{"formula": "hafnium nitride (Hf₆N)", "sg": "P3̄1c, No. 163", "xc": "DFT (r2SCAN)", "calculated band gap Eg [eV]": 0.0}
{"formula": "cadmium gallium tin phosphide (CdGa₂SnP₄)", "sg": "I4̄2m, No. 121", "xc": "HSE06+D3", "enthalpy of formation [eV per atom]": -0.3}
{"formula": "hafnium oxide (Hf₅O₂)", "sg": "C2/c, No. 15", "case": "(100) face", "xc": "DFT (r2SCAN)", "work function φ [eV]": 3.4}
{"formula": "La₇ScTa₈O₈N₁₆", "sg": "P1, No. 1", "xc": "hybrid DFT (HSE06)", "density ρ [g cm⁻³]": 8.92, "energy above the lowest-energy combination of other phases [meV per atom]": 81}